| compound | space group | system | method | result |
|---|---|---|---|---|
| Sc$_{2}$ZrCo$_{3}$ | P-3m1 | - | PBEsol | density of states N(E) averaged over approximately E$_{F}$ ± 0.4 eV 0.605 states/eV per atom; degree of spin polarisation around E$_{F}$ 14.73 %; largest local spin magnetic moment μ$_{spin}$ 0.632 μB |
| MnGa$_{2}$SbO$_{8}$ | Cmmm | Zn substituting for Ga ($\mathrm{Zn_{Ga}}$), sublattice concentration 1/4 | PBEsol | density of states N(E) averaged over approximately E$_{F}$ ± 0.4 eV 0.325 states/eV per atom; degree of spin polarisation around E$_{F}$ 60.44 %; total magnetic moment per cell 3.046 μB; largest local spin magnetic moment μ$_{spin}$ 1.726 μB |